{"formula": "Al2AsP", "sg": "P-4m2", "xc": "MACE-MPA-0+D3(BJ) (machine-learned potential)", "enthalpy of mixing ΔH_mix from the F4̄3m end members AlP and AlAs [meV/atom]": 5.605}